Computed values

With r2SCAN-D4//ωB97X-D3(BJ), we obtain for the gas-phase dissociative ionization e⁻ + SiMe2(NHSiMe3) → SiMe2⁺ + NHSiMe3 + 2 e⁻ (remark: not checked against measurements) a thermodynamic energy threshold E_thr at 0 K of 11.31 eV.
With ωB97M-V//ωB97X-D3(BJ), we obtain for electron-attachment-induced dissociation of gaseous NCl into Cl⁻ and a neutral nitrogen atom (remark: not checked against measurements) a thermodynamic energy threshold E_thr at 0 K of -0.75 eV.
With ωB97M-V//ωB97X-D3(BJ), we obtain for the AsI + O⁻ channel of DEA to gaseous AsOI (remark: not checked against measurements) a thermodynamic energy threshold E_thr at 0 K of 3.44 eV.
Calculations on the electron-impact fragmentation of RhClBr2 gas into the cation RhClBr⁺ and the atomic anion Br⁻ with B2GP-PLYP-D3(BJ)//ωB97X-D3(BJ) (remark: not checked against measurements; a ground state's spin is unsure; spin-contaminated) yield a thermodynamic energy threshold E_thr at 0 K of 8.54 eV.
Calculations on the gas-phase dissociative electron attachment e⁻ + Ru(CO)3(NMe3) → Ru(CO)3⁻ + NMe3 with ωB97M-V//ωB97X-D3(BJ) (remark: not checked against measurements) yield a thermodynamic energy threshold E_thr at 0 K of -0.06 eV.
With ωB97M-V//ωB97X-D3(BJ), we obtain for the gas-phase dissociative electron attachment e⁻ + ZnMe(NSi2H6) → ZnMe⁻ + NSi2H6 (remark: not checked against measurements) a thermodynamic energy threshold E_thr at 0 K of 3.27 eV.
Calculations on the gas-phase dissociative ionization e⁻ + Al(OEt)2 → Al(OEt)⁺ + OEt + 2 e⁻ with PBE0-D3(BJ)//ωB97X-D3(BJ) (remark: not checked against measurements; a structure keeps a stray imaginary mode) yield a thermodynamic energy threshold E_thr at 0 K of 11.18 eV.
With B2GP-PLYP-D3(BJ)//ωB97X-D3(BJ), we obtain for the gas-phase dissociative electron attachment e⁻ + W(CO)4(PF3) → W(CO)4⁻ + PF3 (remark: not checked against measurements) a thermodynamic energy threshold E_thr at 0 K of -0.05 eV.
With ωB97M-V//ωB97X-D3(BJ), we obtain for the MnOF + O⁺ + 2e⁻ channel in the electron ionization of gas-phase MnO2F (remark: not checked against measurements; unsure, as CCSD(T) disagrees; a ground state's spin is unsure; spin-contaminated) a thermodynamic energy threshold E_thr at 0 K of 16.97 eV.
With PBE0-D3(BJ)//ωB97X-D3(BJ), we obtain for dissociative electron ionisation of an isolated GeF2(NH2) molecule into GeF(NH2)⁺, atomic fluorine and 2 outgoing electrons (remark: not checked against measurements) a thermodynamic energy threshold E_thr at 0 K of 12.70 eV.
Calculations on dissociative electron ionisation of an isolated CoOI molecule into CoO⁺, atomic iodine and 2 outgoing electrons with PBE0-D3(BJ)//ωB97X-D3(BJ) (remark: not checked against measurements) yield a thermodynamic energy threshold E_thr at 0 K of 11.52 eV.
With r2SCAN-D4//ωB97X-D3(BJ), we obtain for the gas-phase dissociative ionization e⁻ + Zr(SiH3)(OMe)3 → Zr(SiH3)(OMe)2 + OCH3⁺ (rearranged) + 2 e⁻ (remark: not checked against measurements) a thermodynamic energy threshold E_thr at 0 K of 12.37 eV.
Calculations on electron-impact cracking of RhF2(NH2) gas to RhF2⁺ + NH2 + 2e⁻ with ωB97M-V//ωB97X-D3(BJ) (remark: not checked against measurements; a ground state's spin is unsure) yield a thermodynamic energy threshold E_thr at 0 K of 12.57 eV.
Calculations on the gas-phase ion-pair formation e⁻ + Ba(OH)2 → Ba(OH)⁺ + OH⁻ + e⁻ with PBE0-D3(BJ)//ωB97X-D3(BJ) (remark: not checked against measurements) yield a thermodynamic energy threshold E_thr at 0 K of 7.27 eV.
With CCSD(T)//ωB97X-D3(BJ), we obtain for the gas-phase dissociative electron attachment e⁻ + In(OH2) → In⁻ + H2O (remark: not checked against measurements; an atom's spin-orbit lowering may be too small) a thermodynamic energy threshold E_thr at 0 K of -0.20 eV.
Calculations on the gas-phase dissociative electron attachment e⁻ + Ga(tBu)3 → Ga(tBu)2 + tBu⁻ with r2SCAN-D4//ωB97X-D3(BJ) (remark: not checked against measurements) yield a thermodynamic energy threshold E_thr at 0 K of 2.42 eV.